Simulation summary

formula & space group & system & functional & remark & net magnetic moment [μB per atom] \\
\hline
hexagonal Co₅Mo & P6̄2m, No. 189 & - & DFT-PBEsol & - & 0.62 \\
FePtNi2 & I4/mmm & (100) surface, 5.5 Å film & DFT-r2SCAN & - & 1.29 \\
rhombohedral F₆KU & R3̄, No. 148 & - & EV93 & - & 0.12 \\
cubic AlNiPdRh & F4̄3m, No. 216 & (110)-oriented surface, 6.3 Å thick & PBEsol+SOC & - & 0.26 \\
orthorhombic Cl₂H₂MnO & Pnma, No. 62 & (100)-oriented surface, 13.3 Å thick & DFT-PBEsol & - & 0.83 \\
tetragonal DyFe₄Si₂ & P4₂/mnm, No. 136 & - & DFT-r2SCAN & - & 1.84 \\
trigonal Fe₄MoTa & P3̄m1, No. 164 & - & DFT-r2SCAN & - & 1.34 \\
cubic FeRhTaZn & F4̄3m, No. 216 & (110)-oriented surface, 10.6 Å thick & rMS-RPBEl & - & 0.24 \\
β-cobalt(II) pyroarsenate & C2/m, No. 12 & (110)-oriented surface, 14.9 Å thick & HISS & - & 0.55 \\
hexagonal MnNiSn & P6₃/mmc, No. 194 & - & rMS-RPBEl & - & 1.26 \\
triclinic AgCuNi₆ & P1̄, No. 2 & - & r2SCAN+rVV10 & - & 0.49 \\
tetragonal Fe₄Mo & I4/m, No. 87 & - & optPBE-vdW & - & 1.66 \\
orthorhombic Co₄GeSi & Pmn2₁, No. 31 & - & DFT-HSE06 & doubtful: the cells may be in different spin or electronic states, so their differences needn't come from the stated change & 0.64 \\
tetragonal gadolinium orthoniobate (GdNbO₄) & I4₁/a, No. 88 & - & HSEsol & - & 1.17 \\
tetragonal CoIr₄Ru₄ & I4/mmm, No. 139 & (100)-oriented surface, 8.0 Å thick & DFT-HSE06 & - & 0.45 \\
monoclinic Co₅FeMn & P2/m, No. 10 & - & DFT-PBEsol & doubtful & 1.10 \\